Calculated properties

wurtzite SiGe (P63mc, No. 186), uniaxial strain ε = -1.5% along [1-100] / GGA-PBEsol / ΔE vs. the undeformed cell 2.373 meV atom⁻¹ / tension-positive uniaxial stress -2.337 GPa
Ta2NbMoP4 (P3m1), +4.5% biaxial strain in the (0001) plane / PET-OMAD-S (machine-learned potential) / ΔE vs. the undeformed cell 41.75 meV atom⁻¹ / average in-plane stress (tensile positive) 9.569 GPa
zinc blende CdS, uniaxial [001] strain of +3%, laterally clamped / Stillinger-Weber (force field) / ΔE vs. the undeformed cell 7.302 meV atom⁻¹ / tension-positive uniaxial stress 3.091 GPa
C15 ZrMo2 (Fd-3m), +1.6% uniaxial strain along [110], other dimensions held / EAM (force field) / ΔE vs. the undeformed cell 4.907 meV atom⁻¹ / tension-positive uniaxial stress 5.377 GPa
PbSe, sheet, +1.2% biaxial strain in its plane / optB88-vdW / ΔE vs. the undeformed cell 2.964 meV atom⁻¹ / mean normal membrane stress (tension positive) 0.768 N/m
Ba2HfS4 (I4/mmm, No. 139), under biaxial strain of +1.5% in the (100) plane, other dimensions fixed / GGA-PBE / ΔE vs. the undeformed cell 5.338 meV atom⁻¹ / average in-plane stress (tensile positive) 1.967 GPa
In4Se3S (Cm, No. 8), -1.5% isotropic strain within the (100) plane / PET-MAD-S 1.6+D3(BJ) (machine-learned potential) / ΔE vs. the undeformed cell 3.354 meV atom⁻¹ / average in-plane stress (tensile positive) -1.360 GPa
ZrPtP2Cl2 (Pm), +0.5% uniaxial strain along [100] / PBE+D3(BJ) / ΔE vs. the undeformed cell 0.112 meV atom⁻¹ / tension-positive uniaxial stress 0.343 GPa
Cd3ZnS4 (Cm, No. 8), uniaxial [100] strain of +2.4%, laterally clamped / Stillinger-Weber (force field) / ΔE vs. the undeformed cell 4.905 meV atom⁻¹ / tension-positive uniaxial stress 2.776 GPa
Ge2Si3 (R3m, No. 160), +2% isotropic strain within the (0001) plane / GGA-PBEsol / ΔE vs. the undeformed cell 10.09 meV atom⁻¹ / average in-plane stress (tensile positive) 3.747 GPa
Zr2Fe (I4/mcm), +1% uniaxial strain along [100] / PET-OMat-S (machine-learned potential) / ΔE vs. the undeformed cell 0.320 meV atom⁻¹ / tension-positive uniaxial stress 0.487 GPa
cubic SrTiO3 (Pm-3m, No. 221), uniaxial strain ε = +1% along [111] / GGA-PBEsol / ΔE vs. the undeformed cell 0.928 meV atom⁻¹ / tension-positive uniaxial stress 2.757 GPa
HfSiO4 (P21, No. 4), -2% isotropic strain within the (001) plane / GGA-PBEsol / ΔE vs. the undeformed cell 1.289 meV atom⁻¹ / average in-plane stress (tensile positive) -0.490 GPa
Cu4InGa3O8 (P-3m1, No. 164), +1% isotropic strain within the (10-10) plane / GGA-PBEsol / ΔE vs. the undeformed cell 2.291 meV atom⁻¹ / average in-plane stress (tensile positive) 3.372 GPa
WGeSi (Cm, No. 8), uniaxial strain ε = +2.4% along [100] / SevenNet-l3i5 (machine-learned potential) / ΔE vs. the undeformed cell 5.951 meV atom⁻¹ / tension-positive uniaxial stress 5.230 GPa
CsKPtF6 (F-43m, No. 216), uniaxial strain ε = +3% along [111] / GGA-PBE / ΔE vs. the undeformed cell -0.162 meV atom⁻¹ / tension-positive uniaxial stress -0.033 GPa
La2CrO6 (I-42m, No. 121), -1.5% isotropic strain within the (001) plane / WC / ΔE vs. the undeformed cell 2.695 meV atom⁻¹ / average in-plane stress (tensile positive) -1.850 GPa
RuGe (Pm-3m, No. 221), uniaxial strain ε = -1.2% along [001] / GGA-PBE / ΔE vs. the undeformed cell 2.131 meV atom⁻¹ / tension-positive uniaxial stress -3.999 GPa
GaAlB2N4 (P3m1, No. 156), -3% isotropic strain within the (0001) plane / GGA-PBEsol / ΔE vs. the undeformed cell 29.30 meV atom⁻¹ / average in-plane stress (tensile positive) -19.48 GPa
chalcopyrite BeSiN2, uniaxial [001] strain of +2.4%, laterally clamped / GGA-PBE / ΔE vs. the undeformed cell 5.838 meV atom⁻¹ / tension-positive uniaxial stress 9.377 GPa
NaBaZrBiO6 (P4/nmm, No. 129), uniaxial strain ε = -1.5% along [110] / r²SCAN / ΔE vs. the undeformed cell 3.057 meV atom⁻¹ / tension-positive uniaxial stress -4.356 GPa
GaAlO3 (R3c, No. 161), +1.2% isotropic strain within the (0001) plane / PET-OMat-S (machine-learned potential) / ΔE vs. the undeformed cell 3.994 meV atom⁻¹ / average in-plane stress (tensile positive) 5.595 GPa
Hf8Al4CN3 (P-3m1, No. 164), +3% isotropic strain within the (0001) plane / SevenNet-l3i5 (machine-learned potential) / ΔE vs. the undeformed cell 21.30 meV atom⁻¹ / average in-plane stress (tensile positive) 6.904 GPa
SmLaRh2Pt2 (Imm2), -1.5% biaxial strain in the (001) plane / MACE-MPA-0 (machine-learned potential) / ΔE vs. the undeformed cell 4.319 meV atom⁻¹ / average in-plane stress (tensile positive) -2.451 GPa
InSb, uniaxial [001] strain of +2%, laterally clamped / PBE+D3(BJ) / ΔE vs. the undeformed cell 2.477 meV atom⁻¹ / tension-positive uniaxial stress 1.149 GPa
LiFeN (P63mc, No. 186), uniaxial strain ε = +1.5% along [0001] / MACE-MPA-0 (machine-learned potential) (remark: doubtful: it relaxed to a cell whose proportions differ from the given one's by over 8%) / ΔE vs. the undeformed cell 0.703 meV atom⁻¹ / tension-positive uniaxial stress 1.407 GPa
NaLaTi2O6 (I-42m, No. 121), [110], [001] shear strain component = +3% / SevenNet-0 (machine-learned potential) / ΔE vs. the undeformed cell -0.122 meV atom⁻¹ / tangential stress 2.208 GPa
Bi2Sb4Se3Te6, sheet, +2% biaxial strain in its plane / PET-OMat-S+D3(BJ) (machine-learned potential) / ΔE vs. the undeformed cell 5.426 meV atom⁻¹ / mean normal membrane stress (tension positive) 1.361 N/m
BiSbTe3, 2D sheet, +1.5% in-plane uniaxial strain perpendicular to the shortest lattice vector / CHGNet 0.3.0 (machine-learned potential) / ΔE vs. the undeformed cell 0.320 meV atom⁻¹ / 2D uniaxial stress σ (positive in tension) 0.196 N/m
W2Mo2Se7Te (P3m1, No. 156), -1.5% isotropic strain within the (0001) plane / GFN1-xTB (tight binding) / ΔE vs. the undeformed cell 4.781 meV atom⁻¹ / average in-plane stress (tensile positive) -2.753 GPa
NaFeN (P63mc, No. 186), under biaxial strain of +1% in the (10-10) plane, other dimensions fixed / GGA-PBE / ΔE vs. the undeformed cell 1.552 meV atom⁻¹ / average in-plane stress (tensile positive) 1.994 GPa
TaO2F (P42/mmc, No. 131), -1.6% isotropic strain within the (100) plane / DFT-LDA / ΔE vs. the undeformed cell 15.47 meV atom⁻¹ / average in-plane stress (tensile positive) -11.20 GPa